amorphous InGaZnO4 surface with OH at an areal density of 6.9 nm⁻², Cl atom (in Cl2Si; bonded to Si; one of 2 alike) of the adsorbed product of the step O-H* + O-SiCl3* → (O)2SiCl2* + HCl (earlier: SiCl4 binds at O-H and loses Cl as HCl), coverage = 0.86/nm2 | r2SCAN+rVV10 (remark: one small patch, and a learned potential made the glass; the surface is metastable, as it has a lower form; the product may have lower forms) | bond distance R(Cl–Si): 2.03 Å | perpendicular height above the outermost heavy atom of the adsorbate-free substrate: 2.1 Å
monoclinic HfO2(-111) hydroxylated to 2.3 bridged and 2.3 terminal OH groups/nm², Cl atom (in CH3Cl2Si; bonded to Si; accepting an H bond from O) of reacted SiMeCl3 (split into CH3Cl2Si (on Hf and O) and Cl (on Hf)), coverage = 0.76/nm2 | r2SCAN+rVV10 (remark: other products may be lower) | bond distance R(Cl–Si): 2.08 Å | accepted H-bond length (H···acceptor, O donor): 2.38 Å | perpendicular height above the outermost heavy atom of the adsorbate-free substrate: 2.1 Å